HSE predicts that a Pt interstitial (Pt_i) in gallium mononitride (charge +3, spin 1/2, about C1 symmetry, nucleus: Pt with 6 N at 2.05 to 2.40 Å and 4 Ga at 2.40 to 2.71 Å, part of the defect and with the most spin) (remark: transition-metal guests' couplings missed their lab check; this charge is never the stable one; much of the isotropic part may be the PAW potential's error; the orbital term is left out, and may be large) has a platinum-195 hyperfine interaction principal value of least magnitude of -21.1 MHz, a platinum-195 hyperfine interaction principal value of second-largest magnitude of -33.8 MHz, a platinum-195 hyperfine interaction principal value of largest magnitude of 461 MHz and a ¹⁹⁵Pt isotropic hyperfine coupling, core-polarization part of -968 MHz.